First-principles data

When zinc-blende ZnSe [F-43m] is calculated with full matrix elements in PBEsol, on HSE06's bands, the full-matrix-element hole mobility is 81 cm²/Vs.

We ran full matrix elements in PBEsol, on HSE06's bands on RbMgH3 [Pm-3m] (carriers: holes) and found that its full-matrix-element hole mobility is 260 cm²/Vs.

We ran full matrix elements in PBEsol, on HSE06's bands on the beryllium oxide BeO [Pbam, #55] (carriers: holes) and found that its full-matrix-element hole mobility is 120 cm²/Vs.

We ran full matrix elements in PBEsol, on HSE06's bands on rock-salt LiH and found that its full-matrix-element hole mobility is 200 cm²/Vs.

When the zinc beryllium sulfide ZnBe2S3 [Imm2, #44] (carriers: holes) is calculated with full matrix elements in PBEsol, on HSE06's bands, the full-matrix-element hole mobility is 68 cm²/Vs.

When CaZn2AsP [P3m1] (carriers: holes) is calculated with full matrix elements in PBEsol, on HSE06's bands, the full-matrix-element hole mobility is 260 cm²/Vs.

We ran full matrix elements in PBEsol, on HSE06's bands on HfSeS [P3m1, #156] (carriers: holes) and found that its full-matrix-element hole mobility is 93 cm²/Vs.

When the sodium hydride NaH [P63/mmc, #194] (carriers: holes) is calculated with full matrix elements in PBEsol, on HSE06's bands, the full-matrix-element hole mobility is 53 cm²/Vs.

We ran full matrix elements in PBEsol, on HSE06's bands on Li2Ga2TeSe3 [C2, #5] and found that its full-matrix-element hole mobility is 74 cm²/Vs.

When BaGaSbO [Pmn21, #31] (carriers: holes) is calculated with full matrix elements in PBEsol, on HSE06's bands, the full-matrix-element hole mobility is 87 cm²/Vs.

When 4H-PbI2 [P63mc] (carriers: holes) is calculated with full matrix elements in PBEsol, on HSE06's bands, the full-matrix-element hole mobility is 23 cm²/Vs.

When antifluorite Na2S (carriers: holes) is calculated with full matrix elements in PBEsol, on HSE06's bands, the full-matrix-element hole mobility is 2 cm²/Vs.